r²SCAN predicts that a Zn atom (bonded to 4 O; to 5 O without the defect; 3.41 Å from the defect) at interstitial H (charge -1; as a hydroxyl; nearest metals Zn at 2.4 Å, Ga at 2.4 Å, Ga at 2.5 Å, Ga at 2.6 Å and In at 2.7 Å) in InGaZnO4 (amorphous, low density, 5.53 g/cm³) (remark: not checked against measurements; a learned potential made the glass; metals trap two of the electrons, and in HSE06 such forms are almost never as stable as charge +1; includes a lasting rearrangement of the glass; without the cell's charged background, about 0.2 eV higher per unit of positive charge; with the core hole its sign may differ) has a Zn 1s binding energy shift in the initial-state approximation, relative to the Zn mean in the pristine film of 0.22 eV and an initial-state Zn 1s core-level binding energy shift relative to the same atom in the defect-free structure of 0.49 eV.